PBEsol on rescaled r2SCAN geometries gives the Mo-P pair (Mo on Cu's site and P on Cu's site) in Cu in #225 (108-site supercell, pair separation 4.46 Å, lattice-site separation 4.37 Å, 2 common host neighbors) (remark: the same calculation in r2SCAN missed its lab check on indium's pairs in Cu and Ag) a pair binding energy (positive when binding is favorable) of 0.079 eV.